Relaxed structures from a DFT study of interstitial Li at the P core of the Lomer edge dislocation in GaP (F-43m)

They can include metastable forms and reference structures, such as a clean host or a free molecule. Learned potentials proposed many of the starting structures, and made any amorphous part.

The defect in the dipole's cell (Ga280LiP280, charge +1), relaxed in r2SCAN:
561
Lattice="19.1433 -19.3605 -1.9294 19.1434 19.3605 1.9258 0 0 15.4207" pbc="T T T"
Ga 19.176 -17.286 -0.007
P 17.367 -15.863 -0.002
P 21.189 -15.917 -0.003
Ga 19.654 -11.769 -0.002
Ga 23.489 -11.806 -0.003
Ga 15.907 -11.666 -0.002
Ga 12.145 -11.503 -0.001
P 25.489 -10.459 -0.003
P 21.591 -10.388 -0.003
P 10.206 -10.253 -0.001
P 14.076 -10.259 -0.001
P 17.819 -10.335 -0.002
Ga 8.298 -6.414 -0.001
Ga 12.12 -6.412 -0.001
Ga 15.87 -6.309 -0.001
Ga 19.589 -6.221 -0.002
Ga 23.443 -6.211 -0.003
Ga 27.367 -6.132 -0.005
Ga 31.303 -6.134 -0.011
P 10.208 -5.158 -0.001
P 6.462 -5.023 -0.001
P 13.955 -5.023 -0.001
P 17.656 -4.84 -0.002
P 21.466 -4.828 -0.002
P 25.349 -4.773 -0.003
P 33.337 -4.783 -0.023
P 29.341 -4.658 -0.006
Ga 9 -1.188 -0.002
Ga 11.42 -1.189 -0.001
Ga 5.332 -0.789 -0.002
Ga 15.09 -0.791 -0.002
Ga 1.484 -0.708 -0.009
Ga 18.944 -0.716 -0.002
Ga 22.828 -0.671 -0.003
Ga 26.777 -0.574 -0.005
Ga 31.914 -0.565 -0.014
Ga 35.888 -0.632 -0.049
P 18.808 -18.634 1.926
Ga 17.584 -14.5 1.926
Ga 21.397 -14.549 1.925
P 23.405 -13.202 1.925
P 19.543 -13.138 1.926
P 15.836 -12.992 1.926
Ga 10.208 -8.963 1.927
Ga 14.067 -8.965 1.926
Ga 17.822 -8.995 1.926
Ga 21.594 -8.999 1.925
Ga 25.476 -9.03 1.925
Ga 29.338 -9.044 1.924
P 8.274 -7.703 1.927
P 12.141 -7.702 1.926
P 15.946 -7.624 1.926
P 19.688 -7.59 1.926
P 23.527 -7.614 1.925
P 27.411 -7.568 1.924
Ga 10.209 -3.88 1.927
Ga 6.583 -3.716 1.926
Ga 13.838 -3.715 1.927
Ga 17.463 -3.483 1.926
Ga 21.281 -3.454 1.925
Ga 25.213 -3.376 1.924
Ga 33.404 -3.374 1.873
Ga 29.32 -3.227 1.92
P 8.453 -2.425 1.926
P 11.964 -2.427 1.927
P 4.925 -2.127 1.927
P 15.496 -2.128 1.926
P 19.283 -2.065 1.926
P 23.14 -2.034 1.925
P 35.559 -2.01 1.897
P 27.142 -1.928 1.924
P 31.522 -1.912 1.92
Ga 7.861 1.832 1.927
Ga 12.557 1.829 1.926
Ga 3.89 2.015 1.926
Ga 16.529 2.01 1.926
Ga 20.388 2.057 1.925
Ga 24.174 2.118 1.925
Ga 34.529 2.132 1.921
Ga 27.7 2.575 1.925
Ga 31 2.58 1.923
P 10.206 2.983 1.926
P 5.99 3.33 1.927
P 14.425 3.329 1.926
P 18.374 3.439 1.926
P 22.192 3.49 1.926
P 25.757 3.77 1.925
P 32.942 3.776 1.924
P 29.349 4.122 1.925
Ga 8.263 7.411 1.927
Ga 12.142 7.409 1.926
Ga 16.065 7.55 1.926
Ga 19.905 7.583 1.925
Ga 23.653 7.688 1.925
Ga 27.413 7.854 1.925
P 10.204 8.878 1.925
P 14.064 8.899 1.924
P 17.966 8.968 1.924
P 21.739 9.021 1.924
P 25.481 9.099 1.925
Ga 23.693 13.049 1.924
Ga 16.11 13.149 1.922
Ga 19.977 13.136 1.921
P 18.094 14.529 1.916
P 21.906 14.52 1.923
P 16.026 11.734 3.841
P 12.135 11.79 3.847
P 19.872 11.763 3.846
Ga 18.315 15.917 3.816
Ga 22.108 15.876 3.848
Ga 19.176 -17.286 3.859
P 17.367 -15.863 3.854
P 21.189 -15.916 3.854
Ga 19.654 -11.769 3.854
Ga 23.489 -11.806 3.853
Ga 15.907 -11.666 3.854
Ga 12.145 -11.503 3.854
P 25.488 -10.459 3.853
P 21.591 -10.388 3.853
P 10.206 -10.253 3.854
P 14.076 -10.259 3.854
P 17.819 -10.335 3.854
Ga 8.3 -6.415 3.855
Ga 12.12 -6.413 3.854
Ga 15.87 -6.309 3.854
Ga 19.589 -6.222 3.853
Ga 23.443 -6.212 3.853
Ga 31.268 -6.161 3.853
Ga 27.363 -6.136 3.852
P 10.208 -5.158 3.854
P 6.465 -5.022 3.854
P 13.955 -5.023 3.854
P 17.656 -4.84 3.853
P 21.466 -4.828 3.853
P 25.349 -4.773 3.852
P 33.326 -4.78 3.853
P 29.337 -4.656 3.852
Ga 8.999 -1.188 3.854
Ga 11.42 -1.189 3.854
Ga 5.332 -0.79 3.855
Ga 15.09 -0.792 3.854
Ga 1.484 -0.707 3.855
Ga 18.944 -0.716 3.853
Ga 22.828 -0.671 3.853
Ga 26.776 -0.575 3.853
Ga 31.912 -0.568 3.852
Ga 35.892 -0.605 3.852
P 7.428 0.516 3.855
P 12.989 0.515 3.854
P 3.526 0.668 3.855
P 16.895 0.666 3.853
P 20.769 0.711 3.853
P 24.655 0.783 3.853
P 34.039 0.796 3.852
P 28.229 1.292 3.852
P 30.47 1.3 3.852
Ga 10.204 4.447 3.854
Ga 6.149 4.713 3.854
Ga 14.263 4.71 3.854
Ga 18.162 4.804 3.854
Ga 21.976 4.85 3.853
Ga 25.659 5.092 3.853
Ga 33.042 5.098 3.852
Ga 29.35 5.37 3.852
P 8.245 5.967 3.854
P 12.165 5.966 3.854
P 16.151 6.156 3.853
P 20.015 6.218 3.853
P 23.721 6.364 3.853
P 27.417 6.572 3.853
P 31.282 6.574 3.852
Ga 14.066 10.32 3.853
Ga 17.966 10.349 3.853
Ga 21.743 10.356 3.851
Ga 25.493 10.392 3.853
P 23.613 11.735 3.852
P 20.291 17.304 3.85
P 18.802 -18.64 5.784
Ga 17.583 -14.501 5.783
Ga 21.397 -14.548 5.782
P 23.406 -13.201 5.781
P 19.543 -13.138 5.781
P 15.836 -12.992 5.782
Ga 10.208 -8.963 5.782
Ga 14.067 -8.965 5.781
Ga 17.821 -8.995 5.781
Ga 21.594 -8.999 5.781
Ga 25.476 -9.03 5.781
Ga 29.338 -9.044 5.781
P 8.274 -7.703 5.782
P 12.141 -7.702 5.782
P 15.946 -7.624 5.781
P 19.688 -7.59 5.781
P 23.527 -7.614 5.78
P 27.411 -7.568 5.781
Ga 10.209 -3.88 5.782
Ga 6.583 -3.716 5.783
Ga 13.838 -3.715 5.782
Ga 17.463 -3.483 5.781
Ga 21.281 -3.454 5.781
Ga 25.213 -3.376 5.781
Ga 33.404 -3.373 5.832
Ga 29.32 -3.228 5.785
P 8.453 -2.425 5.782
P 11.964 -2.427 5.782
P 4.924 -2.126 5.783
P 15.496 -2.128 5.781
P 19.283 -2.065 5.781
P 23.14 -2.034 5.781
P 35.559 -2.01 5.807
P 27.142 -1.928 5.781
P 31.521 -1.913 5.785
Ga 7.861 1.832 5.782
Ga 12.557 1.829 5.782
Ga 3.89 2.015 5.784
Ga 16.529 2.01 5.781
Ga 20.388 2.056 5.781
Ga 24.174 2.118 5.781
Ga 34.529 2.131 5.782
Ga 27.7 2.575 5.78
Ga 31 2.58 5.782
P 10.206 2.982 5.782
P 5.99 3.33 5.782
P 14.425 3.329 5.782
P 18.374 3.438 5.781
P 22.192 3.49 5.781
P 25.757 3.77 5.78
P 32.942 3.776 5.781
P 29.349 4.122 5.78
Ga 8.262 7.41 5.782
Ga 12.14 7.407 5.782
Ga 16.065 7.547 5.781
Ga 19.906 7.582 5.781
Ga 23.652 7.688 5.78
Ga 27.413 7.854 5.78
P 10.203 8.877 5.782
P 14.063 8.897 5.782
P 17.966 8.966 5.782
P 21.739 9.021 5.781
P 25.481 9.099 5.78
Ga 23.699 13.047 5.78
Ga 16.109 13.09 5.781
Ga 20.023 13.102 5.781
P 18.133 14.51 5.781
P 21.914 14.524 5.781
Li 16.236 15.943 5.782
Ga 19.175 -17.291 7.715
P 17.367 -15.865 7.709
P 21.188 -15.918 7.709
Ga 19.654 -11.769 7.709
Ga 23.49 -11.805 7.708
Ga 15.907 -11.666 7.709
Ga 12.145 -11.504 7.709
P 25.489 -10.459 7.708
P 21.591 -10.388 7.708
P 10.206 -10.253 7.71
P 14.076 -10.259 7.709
P 17.819 -10.335 7.709
Ga 8.298 -6.414 7.71
Ga 12.12 -6.412 7.709
Ga 15.87 -6.309 7.709
Ga 19.589 -6.221 7.708
Ga 23.443 -6.211 7.708
Ga 27.367 -6.132 7.71
Ga 31.303 -6.133 7.716
P 10.208 -5.158 7.71
P 6.462 -5.023 7.71
P 13.955 -5.023 7.709
P 17.656 -4.84 7.708
P 21.466 -4.828 7.708
P 25.349 -4.773 7.708
P 33.337 -4.783 7.727
P 29.341 -4.658 7.711
Ga 9 -1.188 7.71
Ga 11.42 -1.189 7.71
Ga 5.332 -0.789 7.712
Ga 15.09 -0.792 7.709
Ga 1.484 -0.708 7.72
Ga 18.944 -0.716 7.709
Ga 22.828 -0.671 7.709
Ga 26.777 -0.574 7.71
Ga 31.914 -0.565 7.718
P 7.428 0.516 7.71
P 12.989 0.515 7.709
P 3.526 0.668 7.712
P 16.895 0.666 7.709
P 20.769 0.711 7.709
P 24.655 0.783 7.709
P 34.046 0.792 7.707
P 28.229 1.293 7.708
P 30.469 1.301 7.709
Ga 10.204 4.447 7.71
Ga 6.149 4.713 7.71
Ga 14.263 4.71 7.709
Ga 18.162 4.804 7.709
Ga 21.976 4.85 7.709
Ga 25.659 5.092 7.708
Ga 33.042 5.099 7.709
Ga 29.35 5.37 7.708
P 8.245 5.967 7.71
P 12.165 5.966 7.71
P 16.151 6.156 7.71
P 20.015 6.218 7.709
P 23.721 6.364 7.708
P 27.416 6.572 7.708
P 31.282 6.574 7.707
Ga 14.066 10.32 7.711
Ga 17.966 10.349 7.71
Ga 21.743 10.356 7.71
Ga 25.493 10.392 7.708
P 16.026 11.734 7.722
P 23.613 11.735 7.709
P 12.135 11.789 7.717
P 19.871 11.763 7.716
Ga 18.315 15.916 7.747
Ga 22.107 15.876 7.715
P 20.291 17.304 7.712
Ga 35.888 -0.631 7.752
P 18.794 -18.645 9.636
Ga 17.584 -14.501 9.636
Ga 21.398 -14.549 9.636
P 23.406 -13.201 9.636
P 19.543 -13.138 9.636
P 15.836 -12.992 9.637
Ga 10.208 -8.962 9.637
Ga 14.067 -8.965 9.637
Ga 17.822 -8.995 9.636
Ga 21.594 -8.998 9.636
Ga 25.478 -9.028 9.636
Ga 29.343 -9.039 9.637
P 8.273 -7.704 9.637
P 12.141 -7.702 9.637
P 15.946 -7.624 9.637
P 19.688 -7.59 9.636
P 23.527 -7.614 9.636
P 27.413 -7.567 9.636
Ga 10.208 -3.88 9.637
Ga 6.582 -3.716 9.638
Ga 13.838 -3.715 9.637
Ga 17.463 -3.483 9.636
Ga 21.282 -3.453 9.636
Ga 25.216 -3.374 9.636
Ga 33.472 -3.365 9.644
Ga 29.337 -3.223 9.638
P 8.453 -2.426 9.637
P 11.964 -2.427 9.637
P 4.923 -2.127 9.638
P 15.496 -2.128 9.636
P 19.283 -2.065 9.636
P 23.141 -2.034 9.636
P 35.562 -2.035 9.64
P 27.147 -1.929 9.636
P 31.545 -1.925 9.637
Ga 7.861 1.832 9.638
Ga 12.557 1.829 9.637
Ga 3.89 2.016 9.64
Ga 16.529 2.01 9.636
Ga 20.388 2.057 9.636
Ga 24.174 2.118 9.636
Ga 34.529 2.128 9.638
Ga 27.7 2.576 9.636
Ga 31 2.58 9.638
P 10.206 2.983 9.637
P 5.991 3.33 9.638
P 14.425 3.329 9.637
P 18.374 3.439 9.637
P 22.192 3.49 9.636
P 25.756 3.77 9.636
P 32.943 3.775 9.635
P 29.348 4.123 9.636
Ga 8.263 7.412 9.637
Ga 12.142 7.409 9.638
Ga 16.065 7.55 9.637
Ga 19.905 7.583 9.637
Ga 23.653 7.688 9.636
Ga 27.413 7.855 9.635
P 10.204 8.878 9.639
P 14.064 8.899 9.64
P 17.966 8.968 9.639
P 21.739 9.021 9.638
P 25.481 9.1 9.636
Ga 23.693 13.049 9.637
Ga 16.11 13.149 9.642
Ga 19.977 13.136 9.642
P 18.094 14.529 9.647
P 21.906 14.52 9.639
Ga 19.175 -17.291 11.557
P 17.367 -15.865 11.563
P 21.188 -15.918 11.563
Ga 19.655 -11.769 11.563
Ga 23.49 -11.805 11.563
Ga 15.907 -11.666 11.564
Ga 12.145 -11.504 11.564
P 25.489 -10.459 11.563
P 21.591 -10.388 11.563
P 10.206 -10.253 11.565
P 14.076 -10.259 11.564
P 17.819 -10.335 11.564
Ga 8.298 -6.414 11.565
Ga 12.12 -6.412 11.564
Ga 15.87 -6.309 11.564
Ga 19.589 -6.221 11.564
Ga 23.444 -6.21 11.563
Ga 27.371 -6.13 11.563
Ga 31.315 -6.126 11.563
P 10.208 -5.158 11.565
P 6.462 -5.023 11.565
P 13.955 -5.023 11.564
P 17.656 -4.84 11.564
P 21.466 -4.828 11.563
P 25.351 -4.772 11.563
P 33.346 -4.771 11.563
P 29.345 -4.657 11.563
Ga 8.999 -1.188 11.565
Ga 11.42 -1.189 11.565
Ga 5.331 -0.789 11.565
Ga 15.09 -0.791 11.564
Ga 1.478 -0.709 11.565
Ga 18.944 -0.716 11.564
Ga 22.828 -0.671 11.563
Ga 35.878 -0.659 11.562
Ga 26.778 -0.574 11.563
Ga 31.919 -0.568 11.562
P 7.428 0.516 11.565
P 12.989 0.515 11.564
P 3.524 0.667 11.566
P 16.895 0.665 11.564
P 20.769 0.711 11.564
P 24.655 0.783 11.564
P 34.048 0.788 11.562
P 28.229 1.293 11.563
P 30.47 1.297 11.563
Ga 10.205 4.448 11.565
Ga 6.15 4.714 11.565
Ga 14.263 4.711 11.565
Ga 18.162 4.804 11.564
Ga 21.976 4.85 11.564
Ga 25.659 5.092 11.563
Ga 33.042 5.098 11.563
Ga 29.349 5.371 11.563
P 8.246 5.968 11.565
P 12.166 5.967 11.565
P 16.151 6.157 11.565
P 20.015 6.218 11.565
P 23.721 6.364 11.564
P 27.416 6.573 11.563
P 31.282 6.574 11.563
Ga 14.071 10.332 11.565
Ga 17.963 10.359 11.565
Ga 21.739 10.361 11.564
Ga 25.492 10.392 11.564
P 16.027 11.746 11.566
P 23.612 11.735 11.564
P 12.135 11.793 11.568
P 19.87 11.767 11.566
Ga 18.284 15.912 11.572
Ga 22.102 15.879 11.566
P 20.281 17.297 11.566
P 18.802 -18.64 13.488
Ga 17.583 -14.501 13.489
Ga 21.397 -14.549 13.489
P 23.406 -13.202 13.49
P 19.543 -13.138 13.491
P 15.836 -12.992 13.491
Ga 10.208 -8.962 13.492
Ga 14.067 -8.965 13.492
Ga 17.822 -8.995 13.491
Ga 21.594 -8.998 13.491
Ga 25.478 -9.028 13.49
Ga 29.343 -9.039 13.489
P 8.273 -7.704 13.492
P 12.141 -7.702 13.492
P 15.946 -7.624 13.492
P 19.688 -7.59 13.491
P 23.527 -7.614 13.49
P 27.413 -7.567 13.489
Ga 10.208 -3.88 13.492
Ga 6.582 -3.716 13.492
Ga 13.838 -3.715 13.492
Ga 17.463 -3.483 13.491
Ga 21.282 -3.453 13.491
Ga 25.216 -3.374 13.49
Ga 33.472 -3.365 13.481
Ga 29.337 -3.223 13.488
P 8.453 -2.426 13.492
P 11.964 -2.427 13.492
P 4.923 -2.127 13.492
P 15.496 -2.128 13.492
P 19.283 -2.065 13.491
P 23.141 -2.034 13.491
P 35.562 -2.035 13.484
P 27.147 -1.929 13.49
P 31.545 -1.925 13.487
Ga 7.862 1.832 13.492
Ga 12.557 1.83 13.492
Ga 3.891 2.016 13.491
Ga 16.529 2.011 13.491
Ga 20.388 2.057 13.491
Ga 24.174 2.118 13.491
Ga 34.529 2.128 13.486
Ga 27.7 2.575 13.49
Ga 31 2.58 13.488
P 10.206 2.983 13.492
P 5.991 3.33 13.492
P 14.425 3.329 13.492
P 18.374 3.439 13.492
P 22.192 3.49 13.491
P 25.757 3.77 13.491
P 32.943 3.775 13.49
P 29.349 4.123 13.49
Ga 8.264 7.412 13.492
Ga 12.143 7.411 13.492
Ga 16.065 7.552 13.492
Ga 19.904 7.586 13.492
Ga 23.651 7.689 13.491
Ga 27.412 7.855 13.491
P 10.204 8.878 13.492
P 14.065 8.902 13.492
P 17.965 8.97 13.492
P 21.738 9.022 13.491
P 25.48 9.1 13.491
Ga 23.691 13.05 13.491
Ga 19.972 13.138 13.492
Ga 16.11 13.153 13.492
P 18.093 14.532 13.492
P 21.904 14.52 13.491
P 7.428 0.516 15.42
P 12.989 0.515 15.419
P 3.526 0.668 15.419
P 16.895 0.666 15.419
P 20.769 0.711 15.419
P 24.655 0.783 15.418
P 34.046 0.791 15.417
P 28.229 1.293 15.417
P 30.469 1.301 15.416
Ga 10.204 4.448 15.419
Ga 6.15 4.713 15.42
Ga 14.263 4.711 15.419
Ga 18.162 4.804 15.419
Ga 21.976 4.85 15.419
Ga 25.659 5.092 15.418
Ga 33.042 5.099 15.417
Ga 29.35 5.37 15.418
P 8.245 5.967 15.42
P 12.165 5.966 15.419
P 16.151 6.157 15.419
P 20.015 6.218 15.418
P 23.721 6.364 15.418
P 27.416 6.572 15.418
P 31.282 6.574 15.418
Ga 14.07 10.332 15.419
Ga 17.962 10.359 15.419
Ga 21.739 10.361 15.418
Ga 25.492 10.392 15.418
P 16.027 11.746 15.418
P 23.612 11.735 15.418
P 12.135 11.792 15.416
P 19.87 11.768 15.418
Ga 18.284 15.913 15.411
Ga 22.102 15.878 15.416
P 20.281 17.297 15.416
